First-principles data

Ag2CdSiTeSe3 (space group Cm) | r2SCAN+rVV10 | bulk modulus: 48 GPa
Mg5CdO6 (space group C2/m) | perturbation theory (r2SCAN) | electronic permittivity, as AMSET was given it: 3.4
HfNiGe (space group Pnma) | DFT-PBEsol | calculated band gap: 0.00 eV
RbCaBrCl2 (space group P4mm) | r2SCAN+rVV10 | volume: 32.3 Å³/atom
ordered InTe0.5Se0.5 (space group P-6m2) | derived from AMSET without the carriers' screening of phonons (r2SCAN's bands fitted to HSE06's, with spin-orbit coupling), and from the phonons' Boltzmann equation (r2SCAN+rVV10) | peak figure of merit with holes at 600 K for the lattice scaled from 300 K: 0.158
Cd2Si2SbAs3 (space group C2) | DFT-HSE06 | calculated band gap: 1.09 eV
chalcopyrite MgSiP2 | r2SCAN+rVV10 for the defects, against the other code's G0W0 band edges | p-type doping limit above G0W0's valence-band top: 0.72 eV | n-type doping limit below G0W0's conduction-band bottom: -0.54 eV
Bi8Te3 (space group R-3m) | HSE06 with spin-orbit coupling | band gap by HSE06 with spin-orbit coupling: 0.00 eV | topological band gap by HSE06: 0.00 eV
YNiIn (space group P-62m) | DFT-r2SCAN | formation energy: -0.55 eV/atom
LiHf3N4 (space group I4/mmm) | DFT-r2SCAN | volume: 11.1 Å³/atom
cubic Laves phase HfCr2 | DFT-r2SCAN | shear modulus: 68 GPa | Young's modulus: 150 GPa
ZnInAlS4 (space group I-4), temperature: 300 | DFT-HSE06 | lattice thermal conductivity along c at 300 K by the Boltzmann equation in HSE06: 12.03 W/(m K)
cubic Mg3N2, (111) surface | r2SCAN+rVV10 | surface energy: 1.37 J/m2
Cu2CdSiSe4 (space group I-42m), temperature: 600, bands: hse06, carriers: electrons, doping: 19 | strained cells' stresses (r2SCAN+rVV10) | longitudinal modulus, as AMSET was given it: 105 GPa
NaCoAs (space group P4/nmm) | r2SCAN+rVV10 | plasma frequency along a: 3.23 eV | plasma frequency along b: 3.23 eV | plasma frequency along c: 1.64 eV | highest plasma frequency of any direction: 3.23 eV
Ti5MoN6 (space group C2/m) | r2SCAN+DMFT at 600 K with no U on the anions, paramagnetic, from the conductivity under 0.5 eV | plasma energy of the conductivity under 0.5 eV by DMFT: 5.18 eV
GdBiTe (space group P4/nmm), temperature: 300, grain: 50, mass of: Te, mass: 16.0 | Boltzmann equation in r2SCAN, with Te's mass set to 16 | mean width of the phonons, as a share of their frequency, at 300 K by the Boltzmann equation in r2SCAN, with one element's mass changed: 1.91 % | share of the lattice thermal conductivity that is tunnelling between modes at 300 K by the Boltzmann equation in r2SCAN, with one element's mass changed: 2.13 % | share of the heat-carrying phonons' scattering that is by four-phonon collisions at 300 K by the Boltzmann equation in r2SCAN, with one element's mass changed: 12.6 % | free path beyond which half of the heat is carried at 300 K by the Boltzmann equation in r2SCAN, with one element's mass changed: 17.7 nm
pseudobrookite-type Ga2TiO5, (011) surface | r2SCAN+rVV10 | ionization potential: 7.09 eV
CaPd4Si3 (space group P21/m) | DFT-r2SCAN | shear modulus: 40 GPa | Young's modulus: 108 GPa
Mg2In2Se4S (space group P-3m1) | r2SCAN+rVV10 | free path beyond which half of the heat is carried at 300 K by the Boltzmann equation in r2SCAN: 25.9 nm | mean lattice thermal conductivity with one isotope of each element at 300 K by the Boltzmann equation in r2SCAN: 2.76 W/(m K) | share of the heat-carrying phonons' scattering that is by four-phonon collisions at 300 K by the Boltzmann equation in r2SCAN: 18.1 % | lattice thermal conductivity in r2SCAN with dispersion forces at 300 K in the best direction: 3.7 W/(m K)
KGdS4 (space group P4/nbm) | DFT-HSE06 | calculated least direct gap: 2.61 eV
cinnabar (HgS) (space group P3221), (10-12) surface | r2SCAN+rVV10 | surface energy: 0.40 J/m2
BaInAs (space group P4/nmm) | r2SCAN+rVV10 | formation energy: -0.88 eV/atom
Tl3S2 (space group P21) | r2SCAN+rVV10 | formation energy: -0.34 eV/atom
Sr3Rh2Sb2 (space group Pbcm) | DFT-r2SCAN | density: 6.33 g/cm³ | energy above competing phases: -21 meV/atom | cohesive energy: 3.97 eV/atom | states at Fermi level: 0.28 per eV per atom
Na5UO5 (space group C2/m) | DFT-r2SCAN | density: 4.52 g/cm³ | energy above competing phases: 27 meV/atom | cohesive energy: 4.59 eV/atom
SrZn4Ge2 (space group Cmmm) | DFT-r2SCAN | shear modulus: 35 GPa | Young's modulus: 89 GPa
Au3Cd (space group Pm-3m) | DFT-r2SCAN | formation energy: -0.15 eV/atom
Sr2Bi2Se5 (space group P-3m1) | vdW-DF-cx | density: 6.26 g/cm³ | energy above competing phases: 31 meV/atom
Ga4GeSb2Se (space group I-42m) | an independent-particle absorption spectrum (r2SCAN, shifted to G0W0's gap) | calculated height of the onset of absorption above the band gap: 0.09 eV | birefringence at 589 nm: 0.492 | refractive index at 589 nm: 4.30
Ag2InGaS4 (space group I-4) | DFT-r2SCAN | volume: 23.0 Å³/atom
NaCl-type LaO, (311) surface | DFT-r2SCAN | surface energy: 1.04 J/m2